At the PBEsol level, ScSbSe3 in R3m shows a formation energy from the elements of -0.51 eV/atom. According to PBE+U, Ba4Sc2Co2O9 in Fmmm has a formation energy from the elements of -2.92 eV/atom. According to PET-OMat-S (machine-learned potential), AlAs3BiIn3 in Amm2, orthorhombic has a formation energy from the elements of -0.14 eV/atom. According to PBEsol+D3(BJ), TlGa2As3 in I-4m2 (remark: doubtful: it includes the strain energy of another functional's geometry) has a formation energy from the elements of -0.06 eV/atom. At the r2SCAN level, P3TlY2 in P-6m2, hexagonal (remark: doubtful: it includes the strain energy of another functional's geometry) shows a formation energy from the elements of -0.92 eV/atom. According to PBE+U, CdF7TlV in Cmcm, orthorhombic has a formation energy from the elements of -2.68 eV/atom. According to PBE+U, Fe6Gd2Ni3Sm in R-3m, rhombohedral has a formation energy from the elements of -0.11 eV/atom. At the PET-OMAD-S (machine-learned potential) level, S3SeTi2 in P3m1, trigonal (remark: doubtful: it includes the strain energy of another functional's geometry) shows a formation energy from the elements of -1.31 eV/atom. According to PBE, c-HfO2 (remark: doubtful: it includes the strain energy of another functional's geometry) has a formation energy from the elements of -3.37 eV/atom. As measured, HfO2 (phase not stated) has a formation enthalpy of -1120 kJ/mol, or -3.87 eV/atom (298 K). At the PBEsol level, BiO6Sr2Ta in Pmm2, orthorhombic (remark: doubtful: it includes the strain energy of another functional's geometry) shows a formation energy from the elements of -2.44 eV/atom. At the PBE level, HfMoS5 in Pmn2_1, orthorhombic (remark: doubtful: it includes the strain energy of another functional's geometry) shows a formation energy from the elements of -0.59 eV/atom. According to PET-MAD-S 1.6 (machine-learned potential), In2NP in P3m1, trigonal has a formation energy from the elements of -0.07 eV/atom. According to LAK, Cs2NbO6Ta in Fm-3m, cubic has a formation energy from the elements of -2.63 eV/atom. According to PET-MAD-S 1.6 (machine-learned potential), ScBi2S4I in P4/mmm has a formation energy from the elements of -0.81 eV/atom. According to MACE-MPA-0 (machine-learned potential), Ge3Hf2N8Zr in P1, triclinic has a formation energy from the elements of -0.65 eV/atom. According to PET-MAD-S 1.6 (machine-learned potential), Ge3S2Te in P-3m1, trigonal has a formation energy from the elements of -0.08 eV/atom.